Q: What does PBEsol give for MgHgSn2O6 in R3?
A: The volume is 12.3 Å³ per atom.

Q: What does r²SCAN+rVV10 give for CdGeGa2O5 in P3m1?
A: The mean electron mass is 0.25 electron masses.

Task: estimate the MACE-MPA-0 (machine-learned potential) result for Si13C in Imm2.
Answer: shear modulus (Hill average) 45.23 GPa, Young's modulus (Hill average) 113.6 GPa, Poisson's ratio (Hill average) 0.256, Vickers hardness (empirical estimate) 6.829 GPa, longitudinal speed of sound in a polycrystal 7.638 km/s and transverse speed of sound in a polycrystal 4.372 km/s

Q: What does PBEsol+DMFT give for TiMnFePt in F-43m?
A: The largest lasting moment of a d shell in the paramagnet is 3.595 μB and the largest instantaneous moment of a d shell is 3.741 μB.

Q: What does SOGGA give for AgCu2Sn5 in Cm (remark: doubtful: it includes the strain energy of another functional's geometry)?
A: The energy of formation is 0.02 eV per atom.

Task: estimate the DSH result for Cu2I4BrCl in Pm.
Answer: calculated smallest direct gap 2.155 eV

Task: estimate the r2SCAN result for Nb3Ru2Mo4 in P-3m1 (remark: doubtful).
Answer: density of states within about 0.2 eV of the Fermi level 0.933 states/eV per atom and elastic constant C11 363.2 GPa

Q: What does PBEsol give for V2Ni5Pd5 in Pmmm (using the Nb2Ni5Pd5 cell parameters)?
A: The net moment is 0.00 μB per atom.

Q: What does r2SCAN give for HfTiZr2Ta4Ge4 in P4mm (-1% axial strain in the [100] direction)?
A: The calculated band gap is 0.00 eV.

Q: What does HSE06 give for NaCdI3 in R-3 ((0001) plane strained biaxially by -1%)?
A: The mean electron mass is 0.28 electron masses.

Q: What does PBEsol give for ScB3N4 in Amm2 (ordered, space group Ima2)?
A: The median energy of the optical transitions is 3.925 eV.

Task: estimate the r2SCAN result for Ru4PtNi in Pm (ordered, space group Amm2).
Answer: volume 13.4 Å³ per atom

Q: What does HSE06 give for rorisite (CaFCl) in P4/nmm ((001) plane strained biaxially by -2.4%)?
A: The calculated smallest direct gap is 7.296 eV.

Q: What does BEEF-vdW give for RhSBr in P3m1?
A: The shear modulus (Hill average) is 13.51 GPa, the Young's modulus (Hill average) is 34.73 GPa, the elastic constant C11 is 104.6 GPa, the elastic constant C12 is 25.93 GPa and the elastic constant C13 is 9.83 GPa.

Q: What does PET-OMat-S (machine-learned potential) give for Al7P2As3Sb2 in Cm?
A: The volume is 24.4 Å³ per atom.

Task: estimate the PBEsol result for FePdTi2 in P4/mmm.
Answer: density of states within about 0.2 eV of the Fermi level 1.046 states/eV per atom, mean Fermi velocity 3.554 10⁵ m/s, spin polarisation near the Fermi level 11.02 % and largest spin moment on one atom 0.980 μB